GaBNP, neutral vacancy on the N sublattice in a sheet, supercell of 32 atoms | PBEsol (remark: doubtful: the result may have an error that comes from the set-up or the analysis) | average outward displacement of the defect's nearest neighbors: -0.308 Å
Ni₄Al(001) slab (Imma), 17.8 Å thick film | PBEsol | N(E) within ~0.2 eV of E_F: 1.149 states/eV per atom | spin polarisation near the Fermi level: -28.42 % | highest spin moment of any atom: 0.286 Bohr magnetons
MgRh₂ZnGa₂ (P3̄m1), neutral vacancy on the Mg sublattice, 36-atom cell, μ_i = μ_i(pure element) | MACE-MPA-0 (machine-learned potential) | energy of formation: 0.27 eV
SnGe₅ (C222₁), Ga substituting for Ge (site 2 of 4), 1/20 substitution | PBEsol (remark: doubtful: it relaxed to a cell whose proportions differ from the given one's by over 8%) | N(E) within ~0.4 eV of E_F: 0.157 states/eV per atom
InGaPAs (Pmm2), (010) surface, 18.3 Å film | r²SCAN+rVV10 (remark: doubtful: it includes the strain energy of another functional's geometry) | γ_surf: 0.81 J/m2
Zr₈C₄O₃ (C2/m), Ge substituting for C (site 3 of 3), 1/8 substitution | PBEsol | N(E) within ~0.4 eV of E_F: 0.359 states/eV per atom
Ti₆CoCu₅(010) slab (Cmm2), 19.4 Å thick film | HSE06 | N(E) within ~0.2 eV of E_F: 0.470 states/eV per atom
Hf₄AuSnN₂ (P6̄m2), neutral vacancy on the Sn sublattice, 32-atom cell, μ_i = μ_i(pure element) | PBEsol | energy of formation: 2.13 eV
Pb₃O₄ (Pbam), Na substituting for Pb (site 1 of 2), 1/12 substitution | HSE06 (remark: doubtful: it includes the strain energy of another functional's geometry) | substitution energy E_sub: 3.52 eV
VCr2Mn (I4/mmm) | PET-OMat-S (machine-learned potential) | atomic volume: 11.7 A^3/atom
ZrNbW₄Cr₂N₄ (I4mm) | PBEsol+DMFT | largest long-lived d-shell local moment in the paramagnetic state: 0.100 Bohr magnetons | maximum short-time (τ = 0) d-shell moment: 1.808 Bohr magnetons | QP mass enhancement: 1.056
Ni₂AuIn₂ (P3m1) | HSE06 | N(E) within ~0.4 eV of E_F: 0.391 states/eV per atom
Ti₆CoCu(100) slab (I4/mmm), 8.4 Å thick film | PBEsol | γ_surf: 1.98 J/m2
CdSiSb₂(110) slab (I4̄2d), 9.0 Å thick film | SCAN | ionisation energy: 4.84 eV
ordered MoS₀.₅Te₁.₅ (P3m1), neutral interstitial O, supercell of 36 atoms | CAM-B3LYP (remark: doubtful) | net μ_spin per cell: 0.500 Bohr magnetons | highest spin moment of any atom: 0.082 Bohr magnetons
Zr₂Co₂Al(100) slab (P4/mbm), 6.9 Å thick film | PBEsol | N(E) within ~0.2 eV of E_F: 0.822 states/eV per atom
GaTe (R3̄m), free-standing 2D crystal, 2 monolayers | r²SCAN+D3(BJ) | cleaving energy: 0.26 J/m2
Al(110) slab (I4/mmm), 4.0 Å thick film | PBEsol (remark: doubtful) | N(E) within ~0.2 eV of E_F: 0.544 states/eV per atom
V4AuSiC2 (P-6m2), neutral Si-on-Au antisite, 32-atom cell | HSE06 | N(E) within ~0.4 eV of E_F: 0.507 states/eV per atom
VMo₂CrN₄(112̄0) slab (P3m1), 4.2 Å thick film | PBEsol | N(E) within ~0.2 eV of E_F: 0.719 states/eV per atom
TaMo₆(100) slab (I4/mmm), 4.7 Å thick film | PBEsol | vacuum work function: 3.88 eV
BaPd6Sb4 (P-6m2), Sn substituting for Sb (9-fold site), 1 in 12 | r2SCAN | lattice parameter a: 7.710 Å | cell parameter along the c axis: 4.343 Å | ⟨d⟩ from the doped site to its 9 NNs: 2.758 Å | relative change in volume per atom: -0.101 %
La4AgAu3Si4 (Imm2) | PET-OMAD-S (machine-learned potential) | maximum zone-centre phonon frequency ω_max of the modelled cell: 295.2 cm^-1
Nb₂FeB₂ (P4/mbm), neutral antisite Fe on the Nb sublattice, supercell of 30 atoms | r2SCAN | N(E) within ~0.4 eV of E_F: 0.387 states/eV per atom | spin polarisation near the Fermi level: 9.45 % | net μ_spin per cell: 15.13 Bohr magnetons | highest spin moment of any atom: 2.817 Bohr magnetons
ordered Al₀.₄Ga₀.₆P (Imm2) | r2SCAN (remark: doubtful) | average electron effective mass: 0.36 mₑ
Ag₃AsSe₄(100) slab (Pmn2₁), 11.9 Å thick film | HLE17 | theoretical energy band gap: 0.81 eV
MnPtGe (P6̄m2) | HSE06 | theoretical energy band gap: 0.00 eV
Pb2SSe (P4/nmm) | PET-OMat-S (machine-learned potential) | atomic volume: 28.6 A^3/atom
Cs₂Mg₂Zn₆As₃P₃ (C2) | mBJ | average electron effective mass: 0.29 mₑ
CaC₄O₄ (I4₁/amd), neutral vacancy on the C sublattice (2-fold site), supercell of 36 atoms | DSH | theoretical widest band gap in the vicinity of the Fermi level: 5.808 eV | theoretical HOMO-LUMO gap: 5.808 eV | net μ_spin per cell: 2 Bohr magnetons | highest spin moment of any atom: 0.888 Bohr magnetons
NiCu₃ (C2/m), neutral vacancy on the Cu sublattice (site 3 of 3), supercell of 32 atoms | HSE06 | N(E) within ~0.4 eV of E_F: 0.241 states/eV per atom
2H delafossite AgAlO₂, Fe substituting for Ag, 1/8 substitution | PBEsol | substitution energy E_sub: 0.61 eV